Relaxed structures from a DFT study of the Ga vacancy at the Ga core of the perfect 60° dislocation in GaAs (F-43m)

They can include metastable forms and reference structures, such as a clean host or a free molecule. Learned potentials proposed many of the starting structures, and made any amorphous part.

The defect in the dipole's cell (As288Ga287, charge -2, net moment 1 μB), relaxed in r2SCAN:
575
Lattice="18.9511 -19.7375 -0.8986 22.6495 19.7375 0.508 0 0 16.0337" pbc="T T T"
As 24.867 -0.429 -0.221
As 23.023 -3.707 0.007
Ga 18.342 -2.876 -0.003
Ga 25.332 -2.869 0.011
Ga 23.182 -6.17 0.138
As 16.104 -3.747 0.086
As 20.623 -16.864 0.218
Ga 23.005 -16.031 0.211
As 23.179 -13.564 0.239
As 25.6 -10.282 0.229
Ga 20.923 -9.453 0.224
As 20.874 -6.991 0.162
As 27.946 -6.934 0.199
Ga 16.269 -6.188 0.226
As 30.296 -3.478 0.161
Ga 16.075 -16.035 0.29
As 16.264 -13.576 0.339
Ga 25.544 -12.771 0.252
Ga 18.565 -12.742 0.273
As 18.619 -10.283 0.272
Ga 27.946 -9.445 0.267
Ga 30.286 -6.006 0.259
Ga 14.07 -9.473 0.393
As 14.013 -7.049 0.394
Ga 11.642 -3.012 0.42
As 11.135 -0.637 0.384
As 11.788 -10.276 0.517
Ga 32.77 -2.67 0.471
Ga 9.473 -6.367 0.627
As 7.163 -7.054 0.731
As 9.468 -3.983 0.748
As 40.37 -0.432 0.68
As 33.076 -0.228 0.835
Ga 35.683 0.531 0.793
Ga 30.6 0.74 0.831
Ga 5.16 -2.861 0.881
As 36.401 2.919 0.896
Ga 34.449 7.054 0.976
As 5.694 -0.442 1.077
Ga 8.121 0.33 1.071
Ga 1.152 0.439 1.056
As 8.816 2.742 1.14
Ga 32.258 3.915 1.115
As 32.158 6.323 1.075
As 30.002 3.097 1.2
As 11.315 6.002 1.249
Ga 29.823 10.272 1.174
Ga 11.357 3.452 1.265
Ga 13.654 6.926 1.325
Ga 27.587 7.063 1.268
As 13.657 9.446 1.272
As 27.531 9.487 1.274
Ga 16.001 10.283 1.348
Ga 25.329 13.585 1.347
Ga 25.495 3.722 1.409
As 18.414 6.152 1.408
As 25.335 6.174 1.359
Ga 20.724 6.98 1.406
As 20.673 9.443 1.379
Ga 22.98 10.276 1.356
As 23.026 12.735 1.384
As 16.053 12.771 1.355
Ga 18.413 13.57 1.397
As 25.493 16.038 1.425
As 14.451 -0.539 1.546
As 16.262 2.837 1.462
As 23.246 2.857 1.51
Ga 18.57 3.685 1.493
As 18.591 16.034 1.464
Ga 20.963 16.865 1.471
As 28.527 -0.32 1.746
Ga 16.684 0.388 1.666
Ga 23.66 0.414 1.739
As 21.392 -0.436 1.751
As 19.527 -3.71 2.023
Ga 21.806 -2.878 1.982
As 26.612 -3.648 2.055
Ga 14.934 -2.925 2.073
Ga 28.958 -2.755 2.105
Ga 19.505 -16.029 2.228
Ga 22.027 -12.737 2.244
As 22.089 -10.27 2.23
Ga 24.419 -9.452 2.224
As 17.424 -7.004 2.23
As 24.39 -6.976 2.157
Ga 19.702 -6.165 2.159
Ga 26.719 -6.128 2.18
As 17.168 -16.884 2.27
As 19.698 -13.567 2.268
As 29.117 -10.319 2.29
Ga 17.484 -9.451 2.281
As 31.472 -6.882 2.298
Ga 15.178 -12.716 2.36
As 15.203 -10.28 2.384
Ga 12.868 -6.259 2.417
Ga 33.841 -6.066 2.443
As 12.749 -3.845 2.403
Ga 10.639 -9.52 2.547
As 33.951 -3.582 2.488
As 10.612 -7.119 2.604
Ga 36.382 -2.837 2.557
As 36.845 -0.402 2.713
Ga 39.253 0.426 2.679
Ga 6.074 -6.211 2.76
Ga 8.455 -3.093 2.795
As 6.154 -3.778 2.859
Ga 35.327 3.838 2.916
As 2.244 -0.417 3.048
As 33.186 2.819 3.019
As 35.543 6.249 2.964
As 9.042 -0.725 3.097
Ga 4.626 0.433 3.078
As 5.192 2.86 3.11
Ga 7.643 3.618 3.139
Ga 31.02 7.091 3.099
Ga 28.836 3.821 3.22
As 7.755 6.11 3.162
As 28.75 6.256 3.232
Ga 10.137 6.892 3.232
As 30.971 9.5 3.152
As 12.671 2.707 3.308
Ga 12.487 10.331 3.253
Ga 26.402 10.302 3.288
As 26.425 12.739 3.334
Ga 13.147 0.236 3.428
As 26.637 2.9 3.424
Ga 14.995 3.638 3.422
As 14.883 6.124 3.353
As 21.896 6.157 3.414
Ga 17.213 6.97 3.397
Ga 24.18 6.994 3.363
As 17.181 9.447 3.359
As 24.121 9.448 3.352
Ga 19.511 10.269 3.381
As 19.565 12.735 3.397
Ga 21.895 13.565 3.396
Ga 24.415 16.885 3.443
As 19.785 2.858 3.52
Ga 22.066 3.699 3.492
As 22.08 16.024 3.461
As 17.911 -0.441 3.718
Ga 20.177 0.409 3.71
Ga 27.195 0.498 3.668
As 24.926 -0.417 3.753
As 23.027 -3.7 4.016
Ga 18.342 -2.876 4.005
Ga 25.337 -2.861 4.013
Ga 23.186 -6.165 4.145
As 16.104 -3.747 4.095
As 20.626 -16.864 4.22
Ga 23.007 -16.03 4.217
As 23.182 -13.562 4.246
As 25.604 -10.277 4.237
Ga 20.925 -9.45 4.232
As 20.878 -6.988 4.171
As 27.959 -6.921 4.206
Ga 16.269 -6.188 4.234
As 30.347 -3.432 4.167
Ga 16.078 -16.041 4.286
As 16.27 -13.581 4.344
Ga 25.546 -12.767 4.26
Ga 18.569 -12.742 4.281
As 18.622 -10.283 4.279
Ga 27.95 -9.435 4.274
Ga 30.297 -5.964 4.266
Ga 14.067 -9.472 4.403
As 14.012 -7.048 4.404
Ga 11.641 -3.012 4.429
As 11.135 -0.636 4.395
As 11.784 -10.273 4.535
Ga 32.896 -2.547 4.505
As 33.237 -0.085 4.465
Ga 9.472 -6.367 4.635
As 7.162 -7.055 4.739
As 40.378 -0.43 4.66
Ga 35.681 0.462 4.708
As 9.467 -3.983 4.758
As 36.428 2.872 4.842
Ga 5.159 -2.861 4.888
Ga 32.219 3.932 4.941
Ga 34.437 7.059 4.984
As 5.694 -0.442 5.083
Ga 8.122 0.33 5.078
Ga 1.156 0.439 5.052
As 8.816 2.743 5.148
As 32.142 6.333 5.083
As 29.965 3.1 5.214
Ga 27.591 7.054 5.241
Ga 29.822 10.271 5.177
Ga 11.358 3.453 5.273
As 11.316 6.003 5.257
Ga 13.655 6.929 5.332
As 13.658 9.449 5.278
As 27.532 9.481 5.269
Ga 16.002 10.289 5.35
As 16.055 12.777 5.346
Ga 25.48 3.725 5.421
As 18.414 6.152 5.414
As 25.335 6.175 5.362
Ga 20.724 6.98 5.413
As 20.673 9.443 5.385
Ga 22.98 10.276 5.362
As 23.025 12.735 5.391
Ga 18.414 13.576 5.4
Ga 25.329 13.585 5.354
As 25.493 16.039 5.431
As 16.263 2.837 5.47
As 23.236 2.856 5.511
Ga 18.57 3.686 5.498
As 18.591 16.04 5.45
Ga 20.964 16.867 5.47
As 14.45 -0.538 5.554
As 21.401 -0.436 5.745
Ga 16.683 0.388 5.674
Ga 23.674 0.416 5.709
As 28.329 -0.353 5.767
As 19.527 -3.711 6.031
Ga 21.805 -2.879 5.988
As 26.612 -3.655 6.061
Ga 14.933 -2.924 6.082
Ga 28.963 -2.769 6.09
Ga 19.516 -16.028 6.234
As 22.091 -10.269 6.238
Ga 24.421 -9.452 6.231
As 17.423 -7.008 6.238
As 24.391 -6.977 6.166
Ga 19.701 -6.167 6.166
Ga 26.719 -6.132 6.185
Ga 30.335 0.896 6.171
As 17.183 -16.883 6.269
As 19.704 -13.566 6.275
Ga 22.032 -12.736 6.252
As 29.119 -10.316 6.297
Ga 17.481 -9.456 6.288
As 31.478 -6.88 6.299
Ga 15.174 -12.728 6.361
As 15.199 -10.29 6.39
Ga 12.868 -6.257 6.426
Ga 33.856 -6.095 6.449
As 12.749 -3.843 6.412
As 34.015 -3.617 6.472
Ga 10.637 -9.513 6.559
As 10.611 -7.113 6.615
Ga 36.432 -2.837 6.572
As 36.913 -0.401 6.649
Ga 39.296 0.423 6.672
Ga 32.678 0.687 6.735
Ga 6.072 -6.212 6.768
Ga 8.452 -3.093 6.804
As 6.15 -3.778 6.868
Ga 35.454 3.784 6.873
As 2.246 -0.415 7.05
As 33.172 3.078 6.99
As 35.538 6.214 6.962
As 9.037 -0.724 7.108
Ga 4.626 0.434 7.083
As 5.193 2.861 7.116
Ga 7.644 3.619 7.146
Ga 31.008 7.104 7.099
Ga 28.794 3.908 7.186
As 7.756 6.111 7.169
As 28.724 6.316 7.249
Ga 10.138 6.893 7.239
As 30.968 9.512 7.163
As 12.672 2.708 7.317
Ga 12.49 10.332 7.26
Ga 26.404 10.294 7.291
As 26.424 12.735 7.341
Ga 13.146 0.236 7.437
As 26.626 2.908 7.436
Ga 14.997 3.638 7.431
As 14.884 6.123 7.36
As 21.897 6.156 7.422
Ga 17.215 6.969 7.403
Ga 24.182 6.997 7.37
As 17.182 9.446 7.362
As 24.12 9.45 7.36
Ga 19.512 10.269 7.388
As 19.566 12.735 7.401
Ga 21.896 13.566 7.403
Ga 24.415 16.887 7.449
As 19.783 2.858 7.528
Ga 22.062 3.697 7.502
As 22.08 16.026 7.463
As 17.916 -0.442 7.722
Ga 20.183 0.41 7.71
Ga 27.07 0.484 7.702
As 24.842 -0.434 7.776
As 23.022 -3.707 8.024
Ga 18.341 -2.877 8.013
Ga 25.332 -2.871 8.02
As 16.103 -3.749 8.103
As 20.634 -16.862 8.229
Ga 23.012 -16.029 8.225
As 25.607 -10.275 8.245
Ga 20.925 -9.452 8.24
As 20.875 -6.991 8.179
As 27.962 -6.92 8.214
Ga 16.268 -6.191 8.242
Ga 23.183 -6.17 8.154
As 30.351 -3.434 8.179
Ga 16.113 -16.038 8.291
As 23.185 -13.561 8.255
Ga 25.549 -12.766 8.268
Ga 18.573 -12.742 8.287
As 18.622 -10.284 8.287
Ga 27.954 -9.436 8.282
Ga 30.308 -5.982 8.273
As 16.273 -13.58 8.35
Ga 14.066 -9.477 8.409
As 14.011 -7.052 8.412
Ga 11.64 -3.011 8.438
As 11.133 -0.636 8.402
As 11.784 -10.285 8.537
Ga 32.91 -2.74 8.484
Ga 9.47 -6.364 8.646
As 7.16 -7.052 8.749
As 40.403 -0.431 8.665
As 33.554 -0.332 8.729
Ga 35.936 0.437 8.71
As 9.466 -3.981 8.767
Ga 5.155 -2.86 8.898
As 36.46 2.87 8.863
Ga 32.149 3.959 9.02
Ga 34.444 7.043 8.984
As 5.683 -0.44 9.095
Ga 8.113 0.331 9.089
Ga 1.171 0.439 9.061
As 32.134 6.354 9.088
As 8.813 2.742 9.157
As 29.899 3.138 9.199
Ga 29.819 10.275 9.189
Ga 11.356 3.451 9.282
As 11.315 6.002 9.265
Ga 13.654 6.925 9.34
Ga 27.576 7.068 9.273
As 13.659 9.444 9.284
As 27.526 9.491 9.287
Ga 25.474 3.729 9.436
As 18.416 6.153 9.423
As 25.326 6.178 9.376
Ga 20.726 6.981 9.422
As 20.673 9.445 9.395
Ga 16.007 10.273 9.36
Ga 22.98 10.278 9.372
As 23.022 12.738 9.401
As 16.064 12.755 9.355
Ga 18.421 13.564 9.41
Ga 25.327 13.586 9.362
As 25.487 16.041 9.441
As 16.265 2.836 9.479
As 23.231 2.858 9.525
Ga 18.573 3.686 9.51
As 18.614 16.028 9.464
Ga 20.983 16.867 9.483
As 14.453 -0.539 9.562
Ga 16.688 0.387 9.681
Ga 23.638 0.416 9.741
As 21.377 -0.44 9.761
As 28.287 -0.364 9.767
As 19.523 -3.715 10.039
Ga 21.801 -2.882 9.997
Ga 30.291 0.896 10.002
As 26.611 -3.658 10.069
Ga 14.933 -2.925 10.09
Ga 28.963 -2.772 10.11
Ga 19.528 -16.025 10.244
As 22.091 -10.269 10.247
Ga 24.422 -9.454 10.239
As 17.42 -7.012 10.246
As 24.39 -6.978 10.174
Ga 19.698 -6.17 10.175
Ga 26.719 -6.136 10.194
As 17.199 -16.882 10.282
As 19.706 -13.564 10.284
Ga 22.034 -12.736 10.26
As 29.117 -10.322 10.306
Ga 17.48 -9.46 10.296
As 31.476 -6.894 10.312
Ga 15.175 -12.731 10.369
As 15.197 -10.293 10.398
Ga 12.868 -6.259 10.434
As 12.748 -3.845 10.42
Ga 33.859 -6.135 10.456
As 34.021 -3.662 10.5
Ga 10.638 -9.52 10.564
As 10.612 -7.119 10.621
Ga 36.451 -2.87 10.584
As 36.997 -0.441 10.701
Ga 39.357 0.419 10.695
Ga 32.583 0.721 10.728
Ga 6.072 -6.211 10.778
Ga 8.452 -3.091 10.813
As 6.15 -3.777 10.877
Ga 35.456 3.783 10.884
As 33.169 3.077 11.003
As 35.536 6.211 10.969
As 9.039 -0.723 11.114
As 2.231 -0.411 11.075
Ga 4.618 0.434 11.1
As 5.189 2.86 11.129
Ga 31.003 7.105 11.119
Ga 7.641 3.617 11.156
Ga 28.787 3.889 11.246
As 7.755 6.109 11.179
Ga 10.137 6.889 11.248
As 30.967 9.511 11.173
As 12.672 2.707 11.324
As 28.724 6.302 11.265
Ga 12.489 10.319 11.268
Ga 26.399 10.304 11.305
Ga 13.148 0.236 11.444
Ga 14.997 3.637 11.439
As 14.885 6.122 11.368
As 21.896 6.156 11.434
Ga 17.216 6.967 11.415
Ga 24.18 6.995 11.388
As 17.183 9.444 11.378
As 24.119 9.449 11.371
Ga 19.512 10.27 11.401
As 19.564 12.738 11.419
As 26.422 12.741 11.351
Ga 21.894 13.569 11.417
As 19.787 2.859 11.542
As 26.616 2.901 11.451
Ga 22.069 3.698 11.521
As 22.078 16.03 11.486
Ga 24.413 16.889 11.465
As 17.912 -0.442 11.736
Ga 20.178 0.41 11.73
Ga 27.073 0.479 11.735
As 24.84 -0.435 11.787
As 23.018 -3.71 12.031
Ga 18.341 -2.878 12.022
Ga 25.327 -2.873 12.03
As 16.103 -3.75 12.112
As 20.625 -16.862 12.247
Ga 23.007 -16.031 12.239
Ga 20.924 -9.454 12.249
As 20.873 -6.992 12.187
As 27.956 -6.927 12.224
Ga 23.18 -6.173 12.162
As 30.334 -3.451 12.193
Ga 16.115 -16.036 12.299
As 23.182 -13.563 12.265
Ga 25.547 -12.769 12.277
Ga 18.573 -12.742 12.296
As 18.62 -10.285 12.296
As 25.604 -10.279 12.254
Ga 27.951 -9.442 12.291
Ga 16.267 -6.192 12.251
Ga 30.301 -5.997 12.285
As 16.272 -13.579 12.359
Ga 14.065 -9.479 12.417
As 14.01 -7.054 12.419
Ga 11.641 -3.011 12.445
As 11.135 -0.635 12.41
As 11.783 -10.288 12.544
Ga 32.878 -2.783 12.494
As 33.551 -0.376 12.631
Ga 9.472 -6.365 12.651
As 40.371 -0.426 12.727
Ga 35.938 0.439 12.707
As 7.162 -7.054 12.758
As 9.466 -3.981 12.773
Ga 5.158 -2.86 12.907
As 36.461 2.869 12.868
Ga 34.442 7.04 12.997
As 5.689 -0.441 13.103
Ga 8.118 0.331 13.096
Ga 1.153 0.44 13.095
Ga 32.137 3.946 13.05
As 32.134 6.343 13.099
As 8.815 2.742 13.165
As 29.908 3.093 13.234
Ga 29.821 10.272 13.203
Ga 11.357 3.45 13.29
As 11.315 6 13.274
Ga 13.655 6.923 13.348
Ga 27.578 7.071 13.286
As 13.659 9.441 13.294
As 27.527 9.493 13.294
As 18.415 6.151 13.435
As 25.333 6.171 13.389
Ga 20.724 6.98 13.434
As 20.673 9.443 13.405
Ga 16.004 10.275 13.374
Ga 22.98 10.278 13.382
As 23.024 12.737 13.41
As 16.057 12.761 13.38
Ga 18.415 13.569 13.43
Ga 25.328 13.586 13.374
As 16.264 2.836 13.488
As 23.246 2.858 13.543
Ga 18.571 3.685 13.52
Ga 25.499 3.719 13.473
As 18.595 16.037 13.506
As 25.491 16.04 13.452
Ga 20.969 16.87 13.504
As 14.451 -0.539 13.571
Ga 16.685 0.388 13.692
As 21.39 -0.437 13.777
As 28.289 -0.372 13.772
Ga 23.658 0.416 13.764
As 19.525 -3.713 14.048
Ga 21.804 -2.88 14.008
As 26.598 -3.667 14.076
Ga 14.934 -2.925 14.098
Ga 28.941 -2.777 14.122
Ga 24.417 -9.458 14.248
As 24.384 -6.983 14.182
Ga 19.699 -6.169 14.184
Ga 26.712 -6.142 14.203
Ga 30.297 0.863 14.154
As 17.165 -16.881 14.306
Ga 19.507 -16.029 14.26
As 19.698 -13.567 14.295
Ga 22.027 -12.74 14.27
As 22.087 -10.273 14.255
As 29.116 -10.323 14.315
Ga 17.479 -9.459 14.305
As 17.421 -7.01 14.255
As 31.471 -6.898 14.323
Ga 15.172 -12.731 14.379
As 15.197 -10.293 14.406
Ga 12.869 -6.258 14.442
As 12.749 -3.844 14.427
Ga 33.843 -6.109 14.48
As 33.972 -3.627 14.546
Ga 10.641 -9.515 14.571
As 10.613 -7.115 14.627
Ga 36.397 -2.838 14.613
Ga 39.253 0.429 14.743
Ga 32.7 0.658 14.657
Ga 6.073 -6.212 14.786
Ga 8.454 -3.093 14.821
As 36.826 -0.392 14.801
As 6.152 -3.778 14.885
Ga 35.454 3.779 14.898
As 33.175 3.046 15.01
As 35.535 6.21 14.978
As 9.04 -0.725 15.123
As 2.243 -0.416 15.084
Ga 4.626 0.433 15.108
As 5.191 2.86 15.138
Ga 31.015 7.096 15.14
Ga 7.643 3.617 15.165
As 7.754 6.109 15.188
As 30.974 9.506 15.183
As 12.671 2.707 15.333
Ga 28.843 3.912 15.272
As 28.729 6.318 15.275
Ga 10.136 6.888 15.257
Ga 12.487 10.317 15.276
Ga 26.403 10.298 15.318
Ga 14.996 3.637 15.448
As 14.883 6.123 15.379
As 21.898 6.155 15.442
Ga 17.213 6.968 15.424
Ga 24.182 6.997 15.395
As 17.181 9.445 15.388
As 24.12 9.449 15.379
Ga 19.511 10.267 15.408
As 19.566 12.732 15.428
As 26.425 12.737 15.361
Ga 21.896 13.565 15.425
Ga 13.148 0.236 15.453
As 19.785 2.858 15.549
As 26.674 2.884 15.471
Ga 22.066 3.696 15.528
As 22.08 16.024 15.493
Ga 24.415 16.886 15.472
As 17.914 -0.441 15.745
Ga 20.181 0.41 15.739
Ga 27.126 0.441 15.782
